Calculated properties

compound & symmetry & case & method & remark & result \\
\hline
α-quartz germanium oxide & P3$_1$21 & Si$_{Ge}$-F$_{O}$ pair, charge +1, C1 symmetry, local vibrational mode: the 5th highest of 9, in a phonon gap & DFT (r2SCAN) & - & share of the mode's kinetic energy (on the defect's Si) 0.32; share of the mode's kinetic energy (on an O 1.62 Å from the defect's Si, the higher in share of 2 such) 0.24; share of the mode's kinetic energy (on an O 1.62 Å from the defect's Si, the lower in share of 2 such) 0.19; share of the mode's kinetic energy (on a nearby Ge, the higher in share of 2 such) 0.09; share of the mode's kinetic energy (on a nearby Ge, the lower in share of 2 such) 0.06; angle of the motion from the c axis (for the defect's Si) 58 degrees \\
C & Fd-3m & Ge on C's site next to N on C's site, charge -1, Cs symmetry, local vibrational mode: the only one & DFT (r2SCAN) & - & share of the mode's kinetic energy (on the defect's N) 0.50; share of the mode's kinetic energy (on a C 1.37 Å from the defect's N) 0.24; share of the mode's kinetic energy (on a C 1.38 Å from the defect's N) 0.22; angle of the motion from a ⟨110⟩ direction (for the defect's N) 2 degrees \\
germanium (Ge) & - & Si$_{Ge}$-P$_{Ge}$ pair, at the measured lattice, charge +1, C3v symmetry, local vibrational mode: the 3rd highest of 3, 2-fold degenerate & DFT (r2SCAN) & - & share of the mode's kinetic energy (on the defect's P) 0.69; share of the mode's kinetic energy (on the defect's Si) 0.06; share of the mode's kinetic energy (on a Ge 2.43 Å from the defect's P, the highest in share of 3 such) 0.06; share of the mode's kinetic energy (on a Ge 2.43 Å from the defect's P, the 2nd highest in share of 3 such) 0.06; share of the mode's kinetic energy (on a Ge 2.43 Å from the defect's P, the 3rd highest in share of 3 such) 0.06 \\
2H-tungsten disulphide & P6$_3$/mmc & C$_{S}$, 2H polytype, at the measured lattice, charge -2, C3v symmetry, local vibrational mode: the 2nd highest of 3 & DFT (r2SCAN) & - & share of the mode's kinetic energy (on the defect's C) 0.92; angle of the motion from the c axis (for the defect's C) 2 degrees \\
zircon-type hafnium orthosilicate & - & Si$_{Hf}$-Si$_{Hf}$ pair, charge +3, C1 symmetry, local vibrational mode: the 3rd highest of 4 found about its light atoms, in a phonon gap & DFT (r2SCAN) & further local modes may be missing & share of the mode's kinetic energy (on one of the defect's two Si) 0.03; share of the mode's kinetic energy (on an O 1.68 Å from the defect's Si, the lower in share of 2 such) 0.03; share of the mode's kinetic energy (on an O 1.72 Å from the defect's Si) 0.03 \\
cubic zinc(II) sulfide & - & S$_{Zn}$, charge +2, Cs symmetry, local vibrational mode: the 3rd highest of 3 found about its light atoms, mostly of atoms other than the defect's S, in a phonon gap & DFT (r2SCAN) & the structure may be metastable in r2SCAN; the ground state's spin is unsure; the defect has a further local mode, which wasn't calculated & share of the mode's kinetic energy (on an S 1.98 Å from the defect's S) 0.36; share of the mode's kinetic energy (on a nearby Zn, the higher in share of 2 such) 0.10; share of the mode's kinetic energy (on a nearby Zn, the lower in share of 2 such) 0.10; share of the mode's kinetic energy (on the defect's S) 0.07 \\
gallium(III) arsenide (GaAs) & - & Li$_{i}$-C$_{As}$ pair, charge 0, C3v symmetry, local vibrational mode: the 4th highest of 4 & DFT (r2SCAN) & - & share of the mode's kinetic energy (on the defect's Li) 0.81; share of the mode's kinetic energy (on a Ga 2.11 Å from the defect's C, the highest in share of 3 such) 0.03; share of the mode's kinetic energy (on a Ga 2.11 Å from the defect's C, the 2nd highest in share of 3 such) 0.03; share of the mode's kinetic energy (on a Ga 2.11 Å from the defect's C, the 3rd highest in share of 3 such) 0.03; share of the mode's kinetic energy (on an As 2.50 Å from the defect's Li) 0.02; angle of the motion from a ⟨111⟩ direction (for the defect's Li) 3 degrees \\
2H-molybdenum(IV) sulfide & - & Se$_{S}$-N$_{S}$ pair, 2H polytype, at the measured lattice, charge 0, C1 symmetry, local vibrational mode: the 2nd highest of 4 & DFT (r2SCAN) & - & share of the mode's kinetic energy (on the defect's N) 0.92; share of the mode's kinetic energy (on a Mo 2.00 Å from the defect's N) 0.02; share of the mode's kinetic energy (on a Mo 2.01 Å from the defect's N) 0.02; angle of the motion from the c axis (for the defect's N) 86 degrees \\
4H-silicon carbide & - & Ti$_{Si}$-Mg$_{Si}$ pair, 4H polytype, charge -2, C1 symmetry, local vibrational mode: the 3rd highest of 5, mostly of atoms other than the defect's Mg, in a phonon gap & DFT (r2SCAN) & - & share of the mode's kinetic energy (on a C 2.07 Å from the defect's Mg) 0.27; share of the mode's kinetic energy (on a C 2.08 Å from the defect's Mg) 0.16; share of the mode's kinetic energy (on a C 2.09 Å from the defect's Mg) 0.15; share of the mode's kinetic energy (on the defect's Mg) 0.08; share of the mode's kinetic energy (on a nearby C) 0.03 \\
cubic yttrium(III) oxide & Ia$\bar{3}$ & Vac$_{O}$-Si$_{Y}$ pair, charge +2, C1 symmetry, local vibrational mode: the 3rd highest of 4, mainly a stretch of O-Si & DFT (r2SCAN) & - & share of the mode's kinetic energy (on an O 1.69 Å from the defect's Si, the higher in share of 2 such) 0.54; share of the mode's kinetic energy (on the defect's Si) 0.35; share of the mode's kinetic energy (on an O 1.68 Å from the defect's Si) 0.02; share of the mode's kinetic energy (on an O 1.69 Å from the defect's Si, the lower in share of 2 such) 0.02; angle of the motion from a ⟨111⟩ direction (for the defect's Si) 21 degrees \\
gallium(III) nitride (GaN) & - & F$_{i}$-Cd$_{Ga}$ pair, charge -1, C1 but nearly Cs symmetry, local vibrational mode: the 7th highest of 8, in a phonon gap & DFT (r2SCAN) & - & share of the mode's kinetic energy (on an N 2.27 Å from the defect's F) 0.40; share of the mode's kinetic energy (on the defect's F) 0.32; share of the mode's kinetic energy (on a Ga 1.99 Å from the defect's F) 0.10; share of the mode's kinetic energy (on an N 2.34 Å from the defect's F) 0.02; angle of the motion from the c axis (for the defect's F) 25 degrees \\
aluminum arsenide (AlAs) & - & Vac$_{As}$-C$_{As}$ pair, charge 0, Cs symmetry, local vibrational mode: the 4th highest of 11 found about its light atoms, mostly of atoms other than the defect's C & DFT (r2SCAN) & the defect has a further local mode, which wasn't calculated; may lie within the host's longitudinal optical band & share of the mode's kinetic energy (on an Al 1.96 Å from the defect's C) 0.23; share of the mode's kinetic energy (on an Al 2.04 Å from the defect's C, the highest in share of 3 such) 0.21; share of the mode's kinetic energy (on an Al 2.04 Å from the defect's C, the 2nd highest in share of 3 such) 0.20; share of the mode's kinetic energy (on an Al 2.04 Å from the defect's C, the 3rd highest in share of 3 such) 0.20 \\
c-boron arsenide & - & H$_{i}$-C$_{As}$ pair, charge 0, C3v symmetry, local vibrational mode: the 7th highest of 9, in a phonon gap & DFT (r2SCAN) & - & share of the mode's kinetic energy (on a B 1.42 Å from the defect's H) 0.26; share of the mode's kinetic energy (on a B 1.70 Å from the defect's C, the highest in share of 3 such) 0.16; share of the mode's kinetic energy (on a B 1.70 Å from the defect's C, the 2nd highest in share of 3 such) 0.16; share of the mode's kinetic energy (on a B 1.70 Å from the defect's C, the 3rd highest in share of 3 such) 0.15; share of the mode's kinetic energy (on the defect's C) 0.12 \\
zircon-type ZrSiO$_4$ & - & P$_{Si}$-P$_{Si}$ pair, charge 0, Cs symmetry, local vibrational mode: the only one & DFT (r2SCAN) & the structure may be metastable in r2SCAN; may lie within the host's longitudinal optical band & share of the mode's kinetic energy (on the defect's P with the shorter distance to its nearest O) 0.26; share of the mode's kinetic energy (on an O 1.53 Å from the defect's P, the higher in share of 2 such) 0.13; share of the mode's kinetic energy (on an O 1.53 Å from the defect's P, the lower in share of 2 such) 0.13; share of the mode's kinetic energy (on an O 1.54 Å from the defect's P) 0.07; share of the mode's kinetic energy (on an O 1.55 Å from the defect's P) 0.06; angle of the motion from the c axis (for the defect's P with the shorter distance to its nearest O) 2 degrees \\
magnesia (MgO) & - & H$_{i}$-F$_{O}$ pair, charge 0, C3v symmetry, local vibrational mode: the highest of 2, 2-fold degenerate & DFT (r2SCAN) & - & share of the mode's kinetic energy (on the defect's H) 0.97 \\
zinc(II) selenide (ZnSe) & - & N$_{Se}$-Li$_{Zn}$ pair, charge -1, C3v symmetry, local vibrational mode: the 3rd highest of 3, degenerate & DFT (r2SCAN) & the cell may be too small & share of the mode's kinetic energy (on the defect's Li) 0.93; share of the mode's kinetic energy (on a Se 2.54 Å from the defect's Li) 0.03; angle of the motion from a ⟨110⟩ direction (for the defect's Li) 14 degrees \\
HZO (HfZrO$_4$) & Pc & Y$_{Hf}$-N$_{O}$ pair, polar orthorhombic phase, Hf and Zr in alternate (001) planes, charge +3, at a 3-fold site of O, C1 symmetry, local vibrational mode: the highest of 2 & DFT (r2SCAN) & - & share of the mode's kinetic energy (on the defect's N) 0.56; share of the mode's kinetic energy (on an O 1.34 Å from the defect's N) 0.34; share of the mode's kinetic energy (on an O 1.36 Å from the defect's N) 0.09 \\
indium(III) phosphide (InP) & - & O$_{P}$-C$_{P}$ pair, charge 0, Cs symmetry, local vibrational mode: the highest of 6, mainly a stretch of In-C & DFT (r2SCAN) & the structure may be metastable in r2SCAN & share of the mode's kinetic energy (on the defect's C) 0.95; share of the mode's kinetic energy (on an In 2.17 Å from the defect's C) 0.03; angle of the motion from a ⟨100⟩ direction (for the defect's C) 23 degrees \\
hexagonal La2O3 & P-3m1 & Al on La's site next to Zr on La's site, charge -1, C1 symmetry, local vibrational mode: the highest of 4 found about its light atoms, mainly a stretch of O-Al & DFT (r2SCAN) & - & share of the mode's kinetic energy (on an O 1.77 Å from the defect's Al) 0.56; share of the mode's kinetic energy (on the defect's Al) 0.37; share of the mode's kinetic energy (on an O 1.82 Å from the defect's Al) 0.03; share of the mode's kinetic energy (on an O 1.78 Å from the defect's Al) 0.02; angle of the motion from the c axis (for the defect's Al) 87 degrees \\
monoclinic zirconium oxide & - & Y$_{Zr}$-N$_{O}$ pair, charge +3, at a 3-fold site of O, C1 symmetry, local vibrational mode: the highest of 2 & DFT (r2SCAN) & - & share of the mode's kinetic energy (on the defect's N) 0.61; share of the mode's kinetic energy (on an O 1.35 Å from the defect's N) 0.26; share of the mode's kinetic energy (on an O 1.37 Å from the defect's N) 0.13 \\
zinc telluride (ZnTe) & - & Al$_{Zn}$-Al$_{Zn}$ pair, charge 0, Cs symmetry, local vibrational mode: the 2nd highest of 5 & DFT (r2SCAN) & - & share of the mode's kinetic energy (on one of the defect's two Al) 0.89; share of the mode's kinetic energy (on a Te 2.66 Å from the defect's Al, the higher in share of 2 such) 0.05; share of the mode's kinetic energy (on a Te 2.66 Å from the defect's Al, the lower in share of 2 such) 0.05; angle of the motion from a ⟨110⟩ direction (for one of the defect's two Al) 0 degrees \\
aluminum nitride (AlN) & - & N$_{i}$-B$_{Al}$ pair, charge +2, Cs symmetry, local vibrational mode: the 4th highest of 5 & DFT (r2SCAN) & may lie within the host's longitudinal optical band & share of the mode's kinetic energy (on the defect's N) 0.48; share of the mode's kinetic energy (on an N 1.42 Å from the defect's N, the higher in share of 2 such) 0.19; share of the mode's kinetic energy (on an N 1.42 Å from the defect's N, the lower in share of 2 such) 0.17; angle of the motion from the c axis (for the defect's N) 34 degrees \\
Cu2O & Pn-3m & Cl on O's site next to interstitial H, charge -2, C1 symmetry, local vibrational mode: the 3rd highest of 3 & DFT (r2SCAN) & the structure may be metastable in r2SCAN & share of the mode's kinetic energy (on the defect's H) 0.98; angle of the motion from a ⟨110⟩ direction (for the defect's H) 3 degrees \\
bixbyite indium sesquioxide & Ia$\bar{3}$ & Si$_{In}$-F$_{O}$ pair, charge +2, C1 symmetry, local vibrational mode: the 5th highest of 5, in a phonon gap & DFT (r2SCAN) & may lie within the host's longitudinal optical band & share of the mode's kinetic energy (on the defect's F) 0.22; share of the mode's kinetic energy (on an O 1.69 Å from the defect's Si) 0.16; share of the mode's kinetic energy (on an O 1.70 Å from the defect's Si, the higher in share of 2 such) 0.12; share of the mode's kinetic energy (on the defect's Si) 0.06; share of the mode's kinetic energy (on an O 1.67 Å from the defect's Si) 0.04; share of the mode's kinetic energy (on an In 2.21 Å from the defect's F) 0.03 \\